compound, space group, system, method, IP [eV]
monoclinic In2V2O7, C2/m, "(110) face, 10.3 Å thick", GGA-PBEsol, 5.60
permanganate of potash, -, "(001)-cut slab, thickness ≈ 11 Å, S substituted for the outermost O", PBEsol+U, 6.09